amorphous indium-gallium oxide (1:5 In:Ga), O atom (bonded to 1 In and 2 Ga; 1.58 Å from the defect) at interstitial H (charge -1; as a hydroxyl; nearest metals Ga at 2.3 Å, Ga at 2.4 Å, In at 2.6 Å, Ga at 2.8 Å and Ga at 3.0 Å) by LAK on r2SCAN geometries (remark: such values missed their lab check; a learned potential made the glass; metals trap two of the electrons, and in HSE06 such forms are almost never as stable as charge +1) → quadrupole coupling C_Q of ¹⁷O 3.23 MHz